Computed values

Formula	Symmetry	System	Functional	Volume [Å³ per atom]
wurtzite tin monocarbide	P6<sub>3</sub>mc, hexagonal	+1.5% biaxial strain in the (0001) plane	PET-MAD-S 1.6 (machine-learned potential)	16
Li<sub>9</sub>Sn<sub>4</sub>	P6<sub>3</sub>/mmc, hexagonal	+0.8% biaxial strain in the (0001) plane	PBE	20